At the r2SCAN meta-GGA level, Li4H3F [P3m1] shows a theoretical lowest direct bandgap of 5.02 eV.